Computed values

Formula  Space group  Theory  Remark  m_e* [m₀]
monoclinic SrN₃Br  #11  DFT-r2SCAN  -  1.09
monoclinic Mg₃BiClI₂  #6  r2SCAN+D4+SOC  -  0.24
triclinic KSnSe₂S  #2  r2SCAN+D3(BJ)  -  0.55
triclinic ordered Al₀.₂₅In₀.₇₅P₀.₅As₀.₂₅Sb₀.₂₅  #1  DFT-PBEsol  -  0.05
Ba2AuInO4  P4/mmm  DFT-r2SCAN  -  0.31
monoclinic Fr₂Na₃Br₂Cl₃  #8  r2SCAN+D3(BJ)-ATM  -  0.36
tetragonal MgY₂GeN₄  #121  DFT-r2SCAN  -  0.28
rhombohedral KB₂BiO₆  #148  r2SCAN+D3(BJ)  -  1.06
hexagonal CsZnSb  #194  DFT-PBEsol  doubtful  0.05
HgZn2Te3  Imm2  MGGAC  -  0.13
trigonal ordered Rb₀.₅K₁.₅NaP  #156  r2SCAN-L  -  0.16
monoclinic Li₂LaBiS₄  #10  DFT-r2SCAN  doubtful  0.42
K2ThSnSe3S  Pm  DFT-PBEsol  -  0.86
tetragonal BeOsGe  #107  mBJ  -  0.49
monoclinic Sn₂PtSe₅S  #8  r2SCAN+rVV10  doubtful  0.49
tetragonal ordered AgIn₀.₅Ga₀.₅Se₂  #121  DFT-r2SCAN  doubtful: the gap is so narrow that the bands may be inverted  0.05
tetragonal LiCuGa₂Se₄  #82  TASK  -  0.22
CsK2I3  P-3m1  optB88-vdW  -  0.33
rhombohedral CsNa₂LaCl₆  #146  DFT-PBEsol  doubtful  8.05
trigonal SrCa₂Te₃  #164  DFT (LDA)  -  0.33
orthorhombic ordered Cs₀.₅Rb₁.₅CoO₂  #38  DFT-r2SCAN  -  4.36
Na7LiS4  Pm  DFT-r2SCAN  -  0.29
trigonal RbHgScF₆  #149  DFT-r2SCAN  -  0.92
orthorhombic ordered LaSBr₀.₅I₀.₅  #25  rVV10  doubtful: it relaxed to a cell whose proportions differ from the given one's by over 8%  2.68